We ran PBE0-D3(BJ)//ωB97X-D3(BJ) on the gas-phase dissociative ionization e⁻ + AsH2(NMe2) → AsH(NMe2)⁺ + H + 2 e⁻ (remark: not checked against measurements) and found that its thermochemical threshold energy at 0 K is 9.56 eV.
When the EI fragmentation TaF<sub>3</sub>(OH) + e⁻ → [OH]⁺ + TaF<sub>3</sub> + 2e⁻ (gas phase) is calculated with r2SCAN-D4//ωB97X-D3(BJ) (remark: not checked against measurements), the thermochemical threshold energy at 0 K is 17.92 eV.
When the gas-phase dissociative ionization e⁻ + ZnCl2(NH3) → ZnCl2⁺ + NH3 + 2 e⁻ is calculated with r2SCAN-D4//ωB97X-D3(BJ) (remark: not checked against measurements), the thermochemical threshold energy at 0 K is 12.13 eV.
When the gas-phase dissociative electron attachment e⁻ + GeCl2(NHMe2) → GeCl(NHMe2) + Cl⁻ is calculated with B2GP-PLYP-D3(BJ)//ωB97X-D3(BJ) (remark: not checked against measurements), the thermochemical threshold energy at 0 K is 0.64 eV.
When the gas-phase dissociative ionization e⁻ + AsH(NHMe)2 → As(NHMe)2 + H⁺ + 2 e⁻ is calculated with r2SCAN-D4//ωB97X-D3(BJ) (remark: not checked against measurements), the thermochemical threshold energy at 0 K is 16.43 eV.
We ran B2GP-PLYP-D3(BJ)//ωB97X-D3(BJ) on the gas-phase dissociative electron attachment e⁻ + TiCl3(NHMe) → TiCl2(NHMe)⁻ + Cl (remark: not checked against measurements) and found that its thermochemical threshold energy at 0 K is 3.19 eV.
When the MoCl(OH)⁺ + Cl + 2e⁻ channel in electron ionization of gaseous MoCl<sub>2</sub>(OH) is calculated with CCSD(T)//ωB97X-D3(BJ) (remark: not checked against measurements), the thermochemical threshold energy at 0 K is 11.98 eV.
We ran B2GP-PLYP-D3(BJ)//ωB97X-D3(BJ) on the gas-phase ion-pair formation e⁻ + IrCl2(OH) → IrCl(OH)⁺ + Cl⁻ + e⁻ (remark: not checked against measurements; a ground state's spin is unsure) and found that its thermochemical threshold energy at 0 K is 8.65 eV.
We ran ωB97M-V//ωB97X-D3(BJ) on the gas-phase ion-pair formation e⁻ + C3H8 → iPr⁺ + H⁻ + e⁻ (parent molecule: propane) (remark: not checked against measurements) and found that its thermochemical threshold energy at 0 K is 10.61 eV.
When the EI fragmentation TeBr(NH<sub>2</sub>) + e⁻ → [NH<sub>2</sub>]⁺ + TeBr + 2e⁻ (gas phase) is calculated with PBE0-D3(BJ)//ωB97X-D3(BJ) (remark: not checked against measurements), the thermochemical threshold energy at 0 K is 13.36 eV.
When the BrF + F⁻ channel of DEA to gaseous BrF<sub>2</sub> is calculated with B2GP-PLYP-D3(BJ)//ωB97X-D3(BJ) (remark: not checked against measurements), the thermochemical threshold energy at 0 K is -2.10 eV.
We ran r2SCAN-D4//ωB97X-D3(BJ) on the gas-phase dissociative ionization e⁻ + Zr(SiMe3)Cl3 → ZrCl3 + SiMe3⁺ + 2 e⁻ (remark: not checked against measurements) and found that its thermochemical threshold energy at 0 K is 8.55 eV.
We ran CCSD(T)//ωB97X-D3(BJ) on the gas-phase ion-pair formation e⁻ + GeMe3(vinyl) → GeMe2(vinyl)⁺ + CH3⁻ + e⁻ (remark: not checked against measurements) and found that its thermochemical threshold energy at 0 K is 9.63 eV.
When the gas-phase dissociative ionization e⁻ + Pt(CO)2(CNMe) → Pt(CO)(CNMe)⁺ + CO + 2 e⁻ (CNMe: methyl isocyanide) is calculated with r2SCAN-D4//ωB97X-D3(BJ) (remark: not checked against measurements), the thermochemical threshold energy at 0 K is 9.31 eV.
When the gas-phase dissociative electron attachment e⁻ + CuH(hfac) → Cu(hfac) + H⁻ (hfac: hexafluoroacetylacetonato) is calculated with ωB97M-V//ωB97X-D3(BJ) (remark: not checked against measurements), the thermochemical threshold energy at 0 K is 0.96 eV.
When the gas-phase dissociative ionization e⁻ + CoCp(CNMe) → CoCp⁺ + CNMe + 2 e⁻ (CNMe: methyl isocyanide) is calculated with r2SCAN-D4//ωB97X-D3(BJ) (remark: not checked against measurements), the thermochemical threshold energy at 0 K is 9.25 eV.